First-principles data

trigonal Ta₂LaBa₃O₉ (space group No. 164), Sb substituting for Ta (SbTa), substituted fraction x = 1/6 / DFT-PBEsol (remark: doubtful: the average over energy may be far from the value at the Fermi level itself, and can even change the other way) / N(E) within ~0.4 eV of E_F: 0.153 states/eV per atom
hexagonal InPd₃ (space group No. 194), neutral missing Pd atom (VPd), cell size N_atoms = 24 / DFT-PBEsol / N(E) within ~0.4 eV of E_F: 0.747 states/eV per atom
MAX-phase chromium aluminium carbide, Ir substituting for Al (IrAl), substituted fraction x = 1/8 / OFR2 / N(E) within ~0.4 eV of E_F: 0.740 states/eV per atom / spin polarization around the Fermi energy: 9.82 % / total magnetic moment per cell: 12.58 μB / maximum spin magnetic moment on a single atom: 1.041 μB
Hf3Ir5B2 (space group P4/mbm), Pd substituting for Ir (12-fold site), 10% Pd / v2-sregTM / N(E) within ~0.4 eV of E_F: 0.382 states/eV per atom